{"compound": "TiCrAgS4", "space_group": "#10", "system": "substitutional Mg on the Ag site (site 1 of 2), 1 in 4", "method": "HSE06 hybrid DFT", "theoretical widest gap near the Fermi level [eV]": 0.218, "theoretical gap between filled and empty levels [eV]": 0.000, "net spin moment of the cell [μB]": 13, "largest spin moment on one atom [μB]": 2.934}
{"compound": "Zn4Mg3O7", "space_group": "#12", "system": "neutral Mg-on-Zn antisite defect (site 1 of 2), 42-atom cell, from the pure elements", "method": "r2SCAN+D3(BJ)-ATM", "formation energy [eV]": -2.96}
{"compound": "PtGe2", "space_group": "#2", "system": "neutral Pt vacancy, 36-atom cell", "method": "r2SCAN meta-GGA", "mean outward shift of the defect site's first shell of neighbours [Å]": -0.090, "largest shift of a host atom [Å]": 0.444}
{"compound": "zinc-blende BeSe", "space_group": "F-43m", "system": "Cr substituting for Be, 1 in 27", "method": "RS-DDH", "remark": "doubtful: differences from other cells or methods may come from unequal k-meshes, smearings or other settings", "theoretical widest gap near the Fermi level [eV]": 1.635, "theoretical gap between filled and empty levels [eV]": 1.635, "experiment": "undoped BeSe (F-43m): band gap = 4.0 eV"}